* clean c-TaN(100) with a distorted structure, C atom (bonded to 3 H and Si; one of 4 alike) of intact adsorbed SiMe3(NHSiMe3), surface coverage 0.65 nm⁻²: r2SCAN ΔSCF on r2SCAN+rVV10 geometries (remark: not checked against measurements; the thin slab distorts; the surface is metastable, as it has a lower form; the slab is probably too thin, so it may be 0.4 eV off; at best metastable, as a reacted form is lower; the hole is probably overscreened in this small cell) core-level C 1s binding-energy shift (relative to C bonded to 3 H and Si in gaseous SiMe3(NHSiMe3), after adding the adsorbate-free surface's work function) -0.40 eV, final-state (screening) part of the C 1s shift (relative to C bonded to 3 H and Si in gaseous SiMe3(NHSiMe3), after adding the adsorbate-free surface's work function) -1.59 eV
* amorphous In-Ga oxide (In:Ga = 3:1), In atom (bonded to 4 O; to 5 O without the defect; 2.02 Å from the defect) at an O vacancy (charge 0; the missing O was bonded to 2 In and 1 Ga; nearest metals Ga at 1.6 Å, In at 2.0 Å, In at 2.2 Å, Ga at 3.0 Å and In at 3.5 Å): HSE06 on r2SCAN geometries (remark: such values missed their lab check, which had only other elements; a learned potential made the glass) ¹¹⁵In nuclear quadrupole coupling constant (C_Q) 127 MHz
* SiH3CH3 adsorbed on Mo(110): detailed balance with unit sticking on optB88-vdW//rev-vdW-DF2 (remark: the same calculation in rev-vdW-DF2 missed its lab check on binding energies; some starts fell apart, so it may be short-lived) desorption rate constant at 200 °C, log10(k/s⁻¹) -3.4, desorption rate constant at 300 °C, log10(k/s⁻¹) 0.1, desorption rate constant at 400 °C, log10(k/s⁻¹) 2.5
* V_O near the interfaces of a HfO2/SiO2 bilayer on Si(110), 0.6 Å into the amorphous SiO2 from interface 2, the first interface of SiO2 with HfO2, at a site bonded to 2 Hf + 1 Si: hybrid DFT (HSE06) (remark: one site in one model; this method missed its lab check) a_iso (177Hf, atom with the most spin, q = +1) 135.5 MHz
* amorphous In-Ga-Zn oxide (In:Ga:Zn = 3:1:1), O atom (of a hydroxyl; neighbours In at 2.13 Å (which has 6 O), In at 2.18 Å (6 O), In at 2.25 Å (6 O); H at 0.975 Å; 0.98 Å from the defect) at interstitial H (charge +1; as a hydroxyl; nearest metals In at 2.4 Å, In at 2.5 Å, In at 2.6 Å, Ga at 3.1 Å and In at 3.1 Å), 1 eV broadening, energy scale calibrated to ZnO's measured peak: r2SCAN with half a core hole (remark: not checked against measurements; a learned potential made the glass) oxygen K-edge photoabsorption cross section at peak 1 of 2 1.28 Mb, O K-edge XAS peak cross-section (peak 2 of 2) 1.35 Mb
* gaseous ScCl⁻, doublet, anion of: scandium monochloride: ωB97X-D3(BJ) Hirshfeld charge on Sc -0.57 e, Hirshfeld charge on Cl -0.43 e, Hirshfeld spin on Sc 0.99, Hirshfeld spin on Cl 0.01
* reaction Rh(MeCp)* + O* → Rh* + cyclo[C(CH3)(O)CHCHCHCH]* on Rh(211): optB88-vdW//rev-vdW-DF2 (remark: the same calculation in rev-vdW-DF2 missed its lab check; the saddle is only one stage's, and another may be higher; a much lower path may exist; DFT didn't follow the whole path) barrier height from the separately adsorbed reactants 2.11 eV
* hydroxylated monoclinic ZrO2(-111), with 4.5 bridging OH per nm², C atom (in C6H18HfN3; bonded to 3 H and N; one of 6 alike) of the adsorbed product of the step O-H* + Hf(NMe2)4 → O-Hf(NMe2)3* + HNMe2, coverage 0.75 per nm²: r2SCAN+rVV10 (remark: the product may have lower forms) C-H bond length (min) 1.09 Å, maximum C–H bond length 1.10 Å, C–N bond length 1.46 Å, z − z(top heavy atom of the adsorbate-free surface) 1.7 Å
* TMA on the clean Pt(111) surface, molecularly adsorbed at 0.94 per nm²: r2SCAN+rVV10 (remark: this method missed its lab check; at best metastable, as a reacted form is lower in r2SCAN+rVV10) Ead with ½ E(Al2Me6) as the gas-phase reference -0.13 eV
* A-lanthana, point defect C(La): hybrid DFT (HSE06) (remark: a further charge may be stable; this method missed its lab check) maximum stable charge state, q_max 1 e, minimum stable charge q_min -1 e
* one Na atom on free-standing monolayer 1H-TaS2 with one S vacancy in the upper face: RPBE on rev-vdW-DF2 geometries (remark: the same calculation in r2SCAN+rVV10 missed its lab check; a site away from the opening is lower) E_ads at the most favorable site, referenced to the isolated atom, positive for binding 2.30 eV, energy of the most strongly bound site measured from the adatom state on the pristine sheet 0.40 eV
* zinc-blende SiGe in F-43m, Tc on Si's site, an ordered alloy, net spin 1 μB at charge 0 and 0 μB at charge -1: HISS (remark: such barriers missed their lab check, and real ones can be far lower) ΔEb for electron capture, q = 0 (classical, from potential energy curves along the configuration coordinate) 1.29 eV, Marcus barrier for electron capture in charge state 0 1.57 eV, Marcus barrier for valence-band hole capture by the -1 charge state 1.68 eV
* metathesis reaction Ga(CH3)3(g) + SiH3N(CH3)2(g) → Ga(N(CH3)2)(CH3)2(g) + SiH3CH3(g): PW6B95-D3(BJ)//ωB97X-D3(BJ) (remark: not checked against measurements) H(TS) − H(separated reactants) at 298 K on the singlet (S = 0) surface 49.4 kJ/mol
* fluorinated bixbyite In2O3(111), with 3.4 F per nm², ligand transfer F* + BCl3 → Cl* + BFCl2, which hands Cl to a top In atom (originally bonded to 3 O and 3 F), 1.78 nm² cell: transition-state theory on rev-vdW-DF2//r2SCAN+rVV10 (remark: r2SCAN+rVV10 missed its lab check on barriers; a higher saddle may lie on the way; a lower path may exist; the barrier may be largely the molecule's release from another site) log10 of the rate of passing over the activation barrier in s⁻¹ per available site, gas reactant at 1 Torr, 350 °C 1.1, log10 of the rate coefficient in s⁻¹ for crossing the activation barrier from the adsorbed state, 150 °C -2.9, log10 of the rate coefficient in s⁻¹ for crossing the activation barrier from the adsorbed state, 250 °C 0.2, log10 of the rate coefficient in s⁻¹ for crossing the activation barrier from the adsorbed state, 350 °C 2.3
* 7 at.% F-doped silica glass (SiOF) modeled as Si36F8O68, one H2 molecule, most stable site in a single supercell, center 3.13 Å from the nearest unperturbed host atom, shortest guest–host distance d(H–O) = 2.92 Å, static: r2SCAN+rVV10 (remark: the glass is a bond-switching model) harmonic vibrational frequency of the guest's highest mode with the glass atoms frozen 4350 cm-1, guest harm. vib. freq. (2nd highest, glass fixed) 230 cm-1, 3rd highest harmonic eigenfrequency of the guest with the glass immobilised 170 cm-1, 4th highest harmonic frequency from the guest-only partial Hessian 150 cm-1
* gold in Fm-3m, point defect H(i), alternative low-energy site, H coordinated by 3 Au, 1.73 Å from the nearest ideal Au position: RPBE on rescaled r2SCAN geometries (remark: not checked against measurements) energy relative to the most stable r2SCAN site (H with 4 Au neighbors) excluding zero-point energy 0.11 eV